Simulation summary

Crystal	Symmetry	Case	Theory	Remark	E_form [eV]
MgLaRh₄	F-43m	neutral point defect V_Rh, 24-atom cell, from the pure elements	HSE06	doubtful: it includes the strain energy of another functional's geometry	1.50
Cs2MgCdP2	P-4m2	neutral P vacancy, 24-atom cell, from the pure elements	SCAN+rVV10	doubtful: it includes the strain energy of another functional's geometry	2.93